Computed values

Calculations on an Al atom occupying a Zr lattice site (Al_Zr) in ordered Hf0.5Zr0.5O2 [Pc] (polar orthorhombic phase, Hf and Zr in alternate (001) planes, charge 0, spin 1/2, about C1 symmetry, nucleus: Zr with 7 O at 2.00 to 2.47 Å, 2.47 Å from the atom with the most spin) with r²SCAN on HSE06 geometries (remark: a lower, rearranged state exists) yield a quadrupole coupling eQVzz/h of ⁹¹Zr of -37.6 MHz and a net spin on the atom (in its Voronoi cell) of -0.008 electrons.

With DD-PBE0 on HSE06 geometries, we obtain for a pair made of an interstitial H atom and a N atom occupying an O lattice site (H_i–N_O) in baddeleyite (O2Zr) (charge -1, spin 1/2, on the O site with 3 Zr at a mean 2.09 Å, about C1 symmetry, nucleus: Zr with 6 O at 2.13 to 2.28 Å, 1 N at 2.17 Å and 1 H at 2.41 Å, with the most spin) (remark: not checked against measurements; this charge is never the stable one) a quadrupole coupling eQVzz/h of ⁹¹Zr of 23.6 MHz.